Computed values

GaAl₃PSb₃ (R3m, rhombohedral), (112̄0) slab, 4.2 Å film
functional: DFT (LDA)
VBM depth below vacuum: 5.50 eV

cadmium chloride (CdCl₂), neutral vacant chlorine site (Va_Cl) in a sheet, 36-atom cell
functional: DFT-r2SCAN
remark: doubtful
VBM depth below vacuum: 5.64 eV

Ba2AuN (R-3m), (11-20) surface, 10.0 Å film
functional: DFT-HSE06
VBM depth below vacuum: 3.00 eV

H2P2ZrO6, sheet
functional: DFT (LDA)
VBM depth below vacuum: 6.78 eV

CuH (P63mc), (11-20) surface, 5.7 Å film
functional: DFT-PBEsol
VBM depth below vacuum: 4.33 eV

Cd₅S₂Se₃ (I4̄m2, tetragonal), (100) slab, 6.3 Å film
functional: r2SCAN+D3(BJ)
VBM depth below vacuum: 5.87 eV

cesium silver bromide (CsAgBr₂) (P4/nmm, tetragonal), (100) slab, 10.4 Å film
functional: DFT-HSE06
VBM depth below vacuum: 6.16 eV

Ge6SnTe8 (R-3), sheet, 1 layer
functional: rev-vdW-DF2
VBM depth below vacuum: 5.25 eV

thallium indium selenide (TlInSe), thin film exposing the (100) face, about 11 Å thick (on the ordered crystal's own axes), with Cs for the outermost Tl
functional: v2-sregTM
VBM depth below vacuum: 2.20 eV

rubidium scandium sulfide (RbScS₂) (R3̄m, rhombohedral), (112̄0) slab, 11.4 Å film
functional: DFT-HSE06
VBM depth below vacuum: 4.87 eV

K₃NbO₂S₂ (Fmm2, orthorhombic), (110) slab, 13.7 Å film
functional: HISS
VBM depth below vacuum: 6.27 eV

titanium tin platinum selenide (TiSnPt₂Se₈) (Cm, monoclinic), two-dimensional structure, 1 layer
functional: rVV10
VBM depth below vacuum: 5.42 eV

Fe2P2O7, (010) film, about 12 Å thick, with Cr for the outermost Fe
functional: HISS
VBM depth below vacuum: 6.31 eV

magnesium zinc oxide (Mg₂ZnO₃) (Ama2, orthorhombic), (010) slab, 4.0 Å film
functional: DFT-HSE06
VBM depth below vacuum: 6.49 eV

GaAl₂PSb₂ (Imm2, orthorhombic), (100) slab, 4.2 Å film
functional: MS1
VBM depth below vacuum: 5.50 eV

Cd₃Se₂Te (Cc, monoclinic), (010) slab, 7.6 Å film
functional: DFT-PBEsol
VBM depth below vacuum: 5.53 eV

Rb3AuI2 (I4/mmm), (100) surface, 5.1 Å film
functional: DFT-r2SCAN
VBM depth below vacuum: 5.19 eV

Mg2Zn2Se3Te (Cm), (010) surface, 10.4 Å film
functional: HISS
VBM depth below vacuum: 6.68 eV

Pb₄SSe₂Te (R3m, rhombohedral), (112̄0) slab, 10.8 Å film
functional: revTPSS
VBM depth below vacuum: 4.64 eV

Ga3NAsSb (Cm), (010) surface, 7.6 Å film
functional: DFT-HSE06
VBM depth below vacuum: 5.31 eV

W₂SeTe₃, two-dimensional structure
functional: HSEsol
remark: doubtful
VBM depth below vacuum: 5.35 eV

In6Ga2TeSe7, sheet
functional: HISS
remark: doubtful
VBM depth below vacuum: 6.55 eV

FrNa₂AsS₄ (I4̄2m, tetragonal), (100) slab, 7.2 Å film
functional: SCAN+rVV10
VBM depth below vacuum: 5.67 eV

MgCd₄Se₂Te₃ (R3m, rhombohedral), (112̄0) slab, 8.9 Å film
functional: optB86b-vdW
VBM depth below vacuum: 5.65 eV